crystal; system; functional; H-Si Mayer bond order (extra bond between the reactants); Hirshfeld fragment charge (first reactant) [e]
product complex (PC) for the ligand exchange HfH3Cl(g) + SiH4(g) → HfH4(g) + SiH3Cl(g); singlet; ωB97X-D3(BJ); 0.44; -0.02